Simulation summary

formula, system, method, remark, result
α-quartz SiO2(0001) slab at a geminal hydroxyl coverage of 9.7 OH/nm², "etch step (*O)SiF3 + ClF3(g) → *OClF2 + SiF4(g) (ClF3 breaking the last Si-O back bond; once the site has reacted with 1 HF), 1.44 nm² surface cell", HSE06-D3(BJ)//r2SCAN+rVV10, not checked against measurements, energy of adsorption before reaction (negative = favourable) -0.33 eV; energy of reaction for infinitely separated reactants and products 0.35 eV; overall reaction energy at the best site identified (reactants and products both separated) -0.28 eV; energy of reaction from infinitely separated reactants to surface-bound products prior to desorption 0.03 eV
"4H-SiC(0001), with one OH on each top Si atom", "reaction O-H* + SiH3(NiPr2) → O-SiH3* + HNiPr2 (first ligand exchange), 0.98 nm² cell", ωB97M-V//r2SCAN+rVV10, not checked against measurements; on the hexagonally stacked one of this polytype's two terraces, ΔE_ads before reaction (negative if bound) -0.59 eV; E_rxn (separated products vs. separated reactants) -0.62 eV
H-terminated Ge(111) (one H per surface Ge atom), "etch step (*Ge)GeH2F + HF(g) → *GeH + GeH2F2(g) (HF breaking the last Ge-Ge back bond), 1.25 nm² surface cell", RPBE//r2SCAN+rVV10, not checked against measurements, energy of adsorption before reaction (negative = favourable) -0.14 eV; energy of reaction for infinitely separated reactants and products -0.27 eV; energy of reaction from infinitely separated reactants to surface-bound products prior to desorption -0.10 eV; desorption energy of the gas-phase product -0.16 eV
"hydroxylated m-HfO2(-111) (2.3 terminal OH, 2.3 bridging OH and 2.3 H2O per nm²)", "reaction O-H* + Ti(OiPr)4 → O-Ti(OiPr)3* + iPrOH (first ligand exchange), 1.31 nm² surface cell", ωB97M-V//r2SCAN+rVV10, not checked against measurements, "ΔE_ads before reaction (negative if bound) -2.43 eV; E_rxn (separated products vs. separated reactants) -1.97 eV; ΔE_rxn from the separated reactants to the separated products, at the most favourable site found -2.35 eV; E_rxn with the gaseous product still adsorbed, relative to the separated reactants -2.03 eV"
"diamond(100)-(2×1):H, one H per dimer carbon atom", "etch step (*C)2(*CH)CH + NF2(g) → (*C)2(*CH)C• + NHF2(g) (NF2• taking H), 1.01 nm² surface cell", HSE06-D3(BJ)//r2SCAN+rVV10, not checked against measurements, energy of adsorption before reaction (negative = favourable) -0.09 eV; energy of reaction for infinitely separated reactants and products 1.33 eV
H-terminated Si(111) (one H per surface Si atom), "reaction Si-H* + Zr(NMe2)4 → Si-Zr(NMe2)3* + HNMe2 (ligand exchange on a hydrogen-ended surface), 1.15 nm² supercell", rev-vdW-DF2//r2SCAN+rVV10, not checked against measurements, "pre-reaction adsorption energy (negative = energetically favorable) -0.65 eV; energy of reaction ΔEr (reactants and products both separated) -0.27 eV; net energy change for adsorption plus surface reaction, starting from separated reactants and excluding product desorption -0.57 eV; gaseous product desorption energy 0.30 eV"
hydroxylated α-Al2O3 (0001) with a bridging OH density of 15.3 nm⁻², "reaction O-H* + AlHMe2 → O-AlMe2* + H2 (first ligand exchange), 1.37 nm² supercell", RPBE//r2SCAN+rVV10, not checked against measurements, pre-reaction adsorption energy (negative = energetically favorable) -0.73 eV; energy of the separated products relative to the separated reactants for the best site identified -1.43 eV
clean GaAs(110), "reaction CBr4(g) → CBr3* + Br* (dissociative adsorption; CBr3 goes to the As atom and Br to the Ga atom) at two top atoms that face each other across a trough (bare Ga and bare As), 1.35 nm² cell", RPBE//r2SCAN+rVV10, not checked against measurements, ΔE_ads before reaction (negative if bound) 0.41 eV; E(product) − E(separated reactants) -0.29 eV
bare Si0.5Ge0.5(100) with buckled dimers (p(2×2)), "etch step SF6(g) → 2 F (each on 1 Si) + SF4 (on 1 Ge), where the SF4 is held only through its F, with no bond from its S to the surface (SF6 breaking its S-F bond), 1.22 nm² surface cell", r2SCAN+rVV10, not checked against measurements; one random arrangement of the alloy, energy of adsorption before reaction (negative = favourable) -0.27 eV; energy change on forming the product from the separated reactants -4.86 eV
hydroxylated wurtzite ZnO(0001) (5.6 bridging OH nm⁻²), "reaction O-InMe(dmp)* + H2O → O-In(OH)(dmp)* + CH4 (co-reactant's ligand exchange; following O-H* + InMe2(dmp) → O-InMe(dmp)* + CH4; the grafted In is bonded to one O and one OH of the surface; dmp = 3-dimethylaminopropyl), 1.08 nm² surface cell", rev-vdW-DF2//r2SCAN+rVV10, not checked against measurements; the polar slab has an unscreened field; the reference surface relaxed to a lower form, "ΔE_ads before reaction (negative if bound) -0.96 eV; ΔE_rxn from the separated reactants to the separated products, at the most favourable site found -0.89 eV"
clean NiO(100) slab, "etch step NF3(g) → F (on 1 Ni) + NF2 (on 1 Ni) (NF3 breaking its N-F bond), 1.38 nm² surface cell", rev-vdW-DF2//r2SCAN+rVV10, not checked against measurements; no Hubbard U, "adsorption energy of the reactant in the initial state, negative when bound -0.41 eV; energy of the product relative to the separated reactants -1.81 eV"
"a-Si3N4 (4.3 F nm⁻², 4.3 NH nm⁻²)", "etch step (*N)SiF3 + CF4(g) → *N(CF3) + SiF4(g) (CF4 breaking the last Si-N back bond; once the site has reacted with 2 HF), Si site, reactant r(Si-F) = 1.57, 1.58, 1.58 Å and r(Si-N) = 1.67 Å, rupture of the 1.67 Å bond, A_cell = 1.16 nm²", r2SCAN+rVV10, "not checked against measurements; one patch of a glass that a learned potential made; one site of one small amorphous model; the surface is metastable, as it has a lower form", energy of adsorption before reaction (negative = favourable) -0.36 eV
α-AlF3(01-12) at its fivefold site, "ligand transfer F* + HCl → Cl* + HF, which hands Cl to a top Al atom (originally bonded to 5 F), 1.92 nm² cell", RPBE//r2SCAN+rVV10, not checked against measurements, "adsorption energy of the reactant in the initial state, negative when bound -0.37 eV"
bare ZnS(110) of the F4̄3m zinc-blende polymorph, "etch step CF3I(g) → CF3 (on 1 S) + I (on 1 Zn) (CF3I breaking its C-I bond), 1.22 nm² surface cell", r2SCAN+rVV10, not checked against measurements, "adsorption energy of the reactant in the initial state, negative when bound -0.58 eV; energy of the product relative to the separated reactants -1.00 eV"
fluorinated rutile GeO2(110) with 5.6 terminal and 5.6 bridging F per nm², "etch step *GeF + HF(g) → *GeF-F + H (on 1 O) (HF splitting its H-F bond), 1.07 nm² surface cell", rev-vdW-DF2//r2SCAN+rVV10, not checked against measurements; sensitive to the slab's thickness, energy of adsorption before reaction (negative = favourable) -0.26 eV
AlN(000-1) covered with H, "reaction SiH2Cl2(g) + H* → SiH2Cl* + HCl(g) (exchange with a surface group; the molecule's Cl atom bonds to the surface group's H atom, and the rest of the molecule stays on the surface) at a surface N atom, H on 75% of the outermost-layer atoms, 1.00 nm² cell", rev-vdW-DF2//r2SCAN+rVV10, not checked against measurements, "pre-reaction adsorption energy (negative = energetically favorable) -1.51 eV; energy of reaction ΔEr (reactants and products both separated) 0.17 eV; net energy change for adsorption plus surface reaction, starting from separated reactants and excluding product desorption -0.11 eV; gaseous product desorption energy 0.28 eV"
"Si2N2O (amorphous, surface groups per nm²: 1.7 NH2, 3.4 OH, 3.4 NH)", "etch step (*N)(*O)2Si(NH2) + H2O(g) → (*N)(*O)2Si(OH) + NH3(g) (H2O replacing NH2), Si site, starting coordination 2 O (1.63, 1.64 Å) + 2 N (1.71, 1.72 Å), rupture of the 1.71 Å bond, lateral cell area 1.18 nm²", RPBE//r2SCAN+rVV10, "not checked against measurements; one patch of a glass that a learned potential made; one site of one small amorphous model; the surface is metastable, as it has a lower form", energy of adsorption before reaction (negative = favourable) -0.28 eV; overall reaction energy at the best site identified (reactants and products both separated) -0.48 eV
unpassivated TiN(100) surface, "reaction AlCl3 → AlCl2* + Cl* (dissociative adsorption), 1.16 nm² surface cell", r2SCAN+rVV10, not checked against measurements; its electronic state is in doubt, ΔE_ads before reaction (negative if bound) -3.01 eV
"InN(000-1)-(2×2)-In_ad, clean surface", "reaction GaCl3(g) → GaCl2* + Cl* (dissociative adsorption; GaCl2 goes to the In adatom and Cl to the N rest atom) at an adatom and the nearest rest atom (bare In and bare N), 1.30 nm² surface cell", RPBE//r2SCAN+rVV10, not checked against measurements, ΔE_ads before reaction (negative if bound) -2.71 eV; E(product) − E(separated reactants) -0.11 eV
clean InSb(110) surface, "reaction Al(CH3)3(g) → Al(CH3)2* + CH3* (dissociative adsorption; Al(CH3)2 goes to the Sb atom and CH3 to the In atom) at two bonded surface atoms (bare In and bare Sb), 1.80 nm² surface cell", r2SCAN+rVV10, not checked against measurements, ΔE_ads before reaction (negative if bound) -0.80 eV; E(product) − E(separated reactants) -0.75 eV
(100) surface of β-ZrF4 with one ZrF4 unit added, "ligand transfer F* + HBr → Br* + HF, which hands Br to the added Zr atom (originally bonded to 6 F), 1.54 nm² surface cell", r2SCAN+rVV10, not checked against measurements, "adsorption energy of the reactant in the initial state, negative when bound -0.52 eV; reaction energy at infinite separation of both reactants and products 0.27 eV; energy change from the separated reactants to the products as adsorbed, desorption not included -0.35 eV; E_des of the gaseous product 0.62 eV"
ZnF2(110) slab, "ligand transfer F* + SiBr4 → Br* + SiFBr3, which hands Br to a top Zn atom (originally bonded to 5 F), 1.65 nm² surface cell", RPBE//r2SCAN+rVV10, not checked against measurements, "adsorption energy of the reactant in the initial state, negative when bound 0.36 eV; reaction energy at infinite separation of both reactants and products -0.65 eV; energy change from the separated reactants to the products as adsorbed, desorption not included 0.18 eV; E_des of the gaseous product -0.84 eV"
GaN(0001) with adsorbed H, "reaction SiH2Cl2(g) + H* → SiH2Cl* + HCl(g) (exchange with a surface group; the molecule's Cl atom bonds to the surface group's H atom, and the rest of the molecule stays on the surface) at a surface Ga atom, three-quarters of the surface atoms H-terminated, A = 1.05 nm² per cell", r2SCAN+rVV10, not checked against measurements, "ΔE_ads before reaction (negative if bound) -0.71 eV; E_rxn (separated products vs. separated reactants) 0.73 eV; E_rxn with the gaseous product still adsorbed, relative to the separated reactants -0.16 eV; product desorption energy 0.90 eV"
CuCl(110) slab, "ligand transfer Cl* + Ga(CH3)3 → CH3* + GaCl(CH3)2, which hands CH3 to a top Cu atom (originally bonded to 3 Cl), 1.60 nm² surface cell", RPBE//r2SCAN+rVV10, "not checked against measurements; the whole slab distorted, so it may not be the real surface", "adsorption energy of the reactant in the initial state, negative when bound 0.42 eV; ΔEr between separated reactants and separated products, surface in its lowest-lying structure found 0.13 eV"
GaF3(01-12) at its fivefold site, "ligand transfer F* + B(CH3)3 → CH3* + BF(CH3)2, which hands CH3 to a top Ga atom (originally bonded to 5 F), 2.01 nm² cell", HSE06-D3(BJ)//r2SCAN+rVV10, not checked against measurements, "adsorption energy of the reactant in the initial state, negative when bound -0.65 eV; reaction energy at infinite separation of both reactants and products -0.04 eV; energy change from the separated reactants to the products as adsorbed, desorption not included -1.03 eV; E_des of the gaseous product 0.98 eV"
clean GaSb(110) surface, "reaction AsH3(g) → AsH2* + H* (dissociative adsorption; AsH2 goes to the Ga atom and H to the Sb atom) at two bonded surface atoms (bare Ga and bare Sb), 1.58 nm² surface cell", HSE06-D3(BJ)//r2SCAN+rVV10, not checked against measurements, ΔE_ads before reaction (negative if bound) -0.83 eV; E(product) − E(separated reactants) -0.38 eV
clean MgO(100) slab, "ligand transfer O* + POCl3 → O-POCl2* + Cl*, which hands Cl to a top Mg atom (originally bonded to 5 O), 1.41 nm² surface cell", rev-vdW-DF2//r2SCAN+rVV10, not checked against measurements; a surface atom is also pulled from its site, "adsorption energy of the reactant in the initial state, negative when bound -1.04 eV"